Within HSE06 on r2SCAN geometries, an O atom (bonded to 4 In at 2.10 to 2.35 Å) in amorphous indium gallium zinc oxide with an atomic ratio of In:Ga:Zn = 10:1:1 (defect-free, quenched sample 3) (remark: such values missed their lab check; a learned potential made the glass) is found to have an electric quadrupole coupling constant C_Q of the O-17 nucleus of -2.48 MHz. Within r2SCAN+rVV10//rev-vdW-DF2, MoO2I2 adsorbed on Mo(110) precovered with 10.7 H per nm² (1.12 nm² cell) (remark: the same calculation in rev-vdW-DF2 missed its lab check on clean surfaces; it may split as it lands) is found to have a chemisorption or physisorption energy (negative if bound) of -5.04 eV and an E_ads − E_ads(clean surface), positive if weaker of 1.96 eV. The model's 2 O atoms bonded to two Al and one Si in the amorphous SiO2 on the channel's upper face in a stack of Al2O3/SiO2/Si(001) was studied in PBEsol on HSE06 geometries (remark: atoms' shifts narrowly missed their lab check; one small model of the interface), where its average oxygen 1s binding-energy shift without final-state effects, measured from the mean line position inside the amorphous SiO2 on the channel's upper surface equals 1.01 eV, its min. ΔE_B(O 1s) (initial state, relative to mean E_B inside amorphous SiO2 on the channel top surface) equals 0.99 eV and its highest O 1s binding-energy shift in the initial-state approximation, referenced to the average inside the amorphous SiO2 on top of the channel equals 1.04 eV. the gas-phase dissociative ionization e⁻ + GaH(OMe) → Ga(OMe) + H⁺ + 2 e⁻ was studied in r2SCAN-D4//ωB97X-D3(BJ) (remark: not checked against measurements), where its 0 K thermochemical threshold energy equals 14.80 eV. A C atom (in C5H10O2; bonded to 3 H and C; one of 3 alike) of reacted tBuCOOH (turned into C6H13O2 (with CH3 from the slab, on Si)) on CH3-functionalized a-SiO2 with 4.1 Si-CH3 sites per nm² (coverage 0.69 per nm²) was studied in HSE06 ΔSCF on r2SCAN+rVV10 geometries (remark: not checked against measurements; one small patch, and a learned potential made the glass; other products may be lower), where its core-level C 1s binding-energy shift (relative to C bonded to 3 H and C in gaseous tBuCOOH) equals -1.25 eV. Within PBE0-D3(BJ), gaseous Co(triaz)3 (triaz: 1,3-diisopropyltriazenido) is found to have a μ of 0.18 D, a HOMO level of -5.84 eV, a computed HOMO–LUMO gap of 4.96 eV, a zero-point energy (ZPE) of 1622.9 kJ/mol, a standard molar entropy at 298 K of 852 J/(mol K) and a harmonic wavenumber of the strongest infrared band of 1437 1/cm. gaseous ZrI2 (name: zirconium diiodide) was studied in ωB97M-V//ωB97X-D3(BJ) (remark: not checked against measurements), where its ionization energy (adiabatic) equals 7.07 eV. An Al atom (bonded to 5 O at 1.81 to 2.21 Å; 1.4 Å into the amorphous Al2O3 from the interface) in a stack of Al2O3 on InAs(001) with In termination was studied in HSE06 ΔSCF (remark: atoms' shifts narrowly missed their lab check; one small model of the interface; the frozen core made Al's shifts 12% off in test molecules), where its Al 2p binding energy shift relative to the average inside the amorphous Al2O3 equals 0.44 eV. Within ωB97M-V//ωB97X-D3(BJ), the gas-phase dissociation Si(CH2tBu)(OMe)3⁺ → Si(CH2tBu)(OMe)2 + OCH3⁺ (rearranged) (remark: not checked against measurements) is found to have a dissociation energy (T = 0 K) of 3.59 eV. Within PBEsol (partly with r2SCAN force constants) + T-matrix and Boltzmann transport, As on B's site in zinc-blende BP in F-43m (neutral, 1e20 defects/cm³, 300 K, relaxation-time approximation) (remark: the same calculation in r2SCAN missed its lab check; rough, as its electronic state depends on the k-points) is found to have an upper cutoff frequency for 50% of the cumulative phonon thermal conductivity of 4.8 THz and a MFP at the 50% point of the phonon thermal conductivity accumulation function of 120 nm. Within ωB97M-V//ωB97X-D3(BJ), the gas-phase dissociation BCl2(NHtBu) → BCl2 + NHtBu (remark: not checked against measurements) is found to have a bond dissociation energy D_0 of 5.65 eV. Within HSE06 on r2SCAN geometries, an O atom (bonded to 3 Ga; 3.34 Å from the defect) at an O vacancy (charge 0; the missing O was bonded to 3 Ga; nearest metals Ga at 1.5 Å, Ga at 1.6 Å, Ga at 2.5 Å, Ga at 3.3 Å and Ga at 3.3 Å) in a-Ga2O3 (remark: such values missed their lab check; a learned potential made the glass) is found to have an electric quadrupole coupling constant C_Q of the O-17 nucleus of 5.81 MHz. In on Hf's site in monoclinic HfO2 in P21/c (charge -1) was studied in GGA-PBEsol, where its on-site spring constant k_min of indium in the most compliant direction equals 14.3 eV/Å², its intermediate principal on-site spring constant k_mid of indium equals 17.1 eV/Å² and its In self-force constant along the stiffest principal axis equals 18.8 eV/Å². CaPt5 in P6/mmm (r2SCAN structure) was studied in r2SCAN + Boltzmann transport with a constant mean free path (remark: this method missed its lab check; the mean Hall coefficient's sign depends on the scattering that is assumed; the bands' parts of the mean Hall coefficient nearly cancel, so unequal scattering could change even its sign), where its ordinary R_H at 295 K (H ∥ a, low-field limit, negative if electron-like) equals -2.09 ×10⁻¹⁰ m³/C, its low-field ordinary R_H (295 K, H ∥ c) equals -0.565 ×10⁻¹⁰ m³/C and its orientation-averaged normal Hall coefficient at 295 K (low field, negative for n-type conduction) equals -1.58 ×10⁻¹⁰ m³/C. a single Ru adatom on Cu(111) with Ag in a quarter of its top layer was studied in transition-state theory on r2SCAN+rVV10 (remark: not checked against measurements; the added element's arrangement is assumed; the prefactor is assumed, and may be tenfold off), where its rate constant k_ex(25 °C) per path for exchange with a surface atom equals 3.6e-06 s⁻¹, its rate constant k_ex(100 °C) per path for exchange with a surface atom equals 0.014 s⁻¹, its rate constant k_ex(250 °C) per path for exchange with a surface atom equals 180 s⁻¹ and its rate constant k_ex(400 °C) per path for exchange with a surface atom equals 33000 s⁻¹. An O atom (neighbours Zn at 1.97 Å (which has 4 O), Zn at 2.03 Å (4 O), In at 2.20 Å (5 O), In at 2.23 Å (6 O); 2.71 Å from the defect) at interstitial H (charge -1; as H on metal; nearest metals In at 1.9 Å, In at 2.0 Å, Zn at 3.1 Å, Zn at 3.3 Å and Zn at 3.5 Å) in amorphous indium gallium zinc oxide with an atomic ratio of In:Ga:Zn = 2:1:2 was studied in r²SCAN (remark: such values missed their lab check; a learned potential made the glass; usually not the lowest form at this charge; includes a lasting rearrangement of the glass), where its electric quadrupole coupling constant C_Q of the O-17 nucleus equals -2.85 MHz and its quadrupolar asymmetry equals 0.40. Within PBEsol on HSE06 geometries, a gallium-on-nitrogen antisite defect in wurtzite GaN (charge +3, spin 1/2, about Cs symmetry, nucleus: N with 4 Ga at 1.89 to 1.97 Å, 4.21 Å from the atom with the most spin) (remark: this charge is never the stable one) is found to have a ¹⁴N isotropic hyperfine coupling constant of 4.00 MHz, an axial part b of the ¹⁴N hyperfine interaction (A∥ = a_iso + 2b) of 0.81 MHz, a quadrupolar coupling constant C_Q for nitrogen-14 of 0.49 MHz and a ∫(ρ↑ − ρ↓) dV over the atom's Voronoi cell of 0.017 electrons. A tungsten atom occupying a nickel lattice site in AlNi in Pm-3m was studied in GGA-PBEsol (remark: not checked against measurements), where its formation energy above that of the most favorable W site, at the Ni-rich extreme where the formation energy of a native defect falls to zero equals 1.43 eV, its formation energy above that of the most favorable W site, at the Al-rich extreme where the formation energy of a native defect falls to zero equals 0.00 eV and its formation energy above that of the most favorable W site, for chemical potentials at the middle of their allowed range equals 0.43 eV. A regular Si-Si bond with added H and NH2 (charge 0; 0.4 Å into the Si from the interface; nearest its centre are Si at 0.5 Å, O at 1.4 Å and O at 1.5 Å) in a stack of SiO2 on Si(001) (model 2) was studied in PBEsol on HSE06 geometries (remark: atoms' shifts narrowly missed their lab check; one small model of the interface), where its O 1s ΔBE due to the defect (initial state, single atom, r = 4.8 Å from the defect centre) equals -0.23 eV, its Si 2p ΔBE due to the defect (initial state, single atom, r = 4.9 Å from the defect centre) equals 0.00 eV, its O 1s ΔBE due to the defect (initial state, single atom, r = 5.2 Å from the defect centre) equals 0.15 eV, its Si 2p ΔBE due to the defect (initial state, single atom, r = 5.2 Å from the defect centre) equals -0.12 eV and its Si 2p ΔBE due to the defect (initial state, single atom, r = 6.4 Å from the defect centre) equals -0.35 eV. Within GGA-PBEsol, wz-AlN:Li,Ti with 2.08% Li and 4.17% Ti as percentages of all cation sites (stress-free, one quasi-random Al45Ti2LiN48 cell) (remark: the same calculation in r2SCAN+rVV10 missed its lab check) is found to have an ordinary component of the high-frequency dielectric tensor, E ⊥ c of 4.76 and an electronic contribution-only relative permittivity ε_∞,33, 3 ∥ c of 5.05. An O atom (bonded to 1 In and 3 Zn at 1.93 to 2.16 Å) in amorphous InGaZnO4 quenched at 3 K/ps (defect-free, quenched sample 4) was studied in LAK on r2SCAN geometries (remark: such values missed their lab check; a learned potential made the glass; the sign means little, as η is near 1), where its electric quadrupole coupling constant C_Q of the O-17 nucleus equals -2.38 MHz. wz-AlN:Zn,Hf with 16.7% Zn and 16.7% Hf as percentages of all cation sites ((0001) film at -3% biaxial strain, one quasi-random Al32Zn8Hf8N48 cell) was studied in LDA (remark: not checked against measurements), where its static k value perpendicular to the c-axis at fixed strain equals 9.75 and its ε_∥(0) for E ∥ c at fixed strain equals 12.10. Within harmonic transition-state theory on r2SCAN+rVV10//rev-vdW-DF2, the surface step SiN(ads) → N(ads) + Si(ads) on Mo3Si(110) with Si termination (remark: the same calculation in rev-vdW-DF2 missed its lab check on barriers) is found to have a log10 k_fwd (s⁻¹) at 200 °C of 3.8, a log10 k_fwd (s⁻¹) at 300 °C of 5.3, a log10 k_fwd (s⁻¹) at 400 °C of 6.5 and a lg(k_rev/s⁻¹) at 300 °C, site-normalised, unit coverages of 8.9. anatase TiO2 with 1 Ca for Ti and 2 Ta for Ti in 8 formula units (lowest arrangement found, stress-free, space group P1, the ideal anatase cell's axes a ≤ b, single domain at 0 K and fixed strain) was studied in r2SCAN+rVV10 with PBEsol's Born charges and ε∞ (remark: this method missed its lab check; the cell is polar, so this may be a frozen ferroelectric's response), where its mean static dielectric constant ε_0 equals 37.0, its static ε_r (E ∥ a) equals 37.5, its static dielectric constant along b equals 51.5 and its static ε_r along c equals 22.1.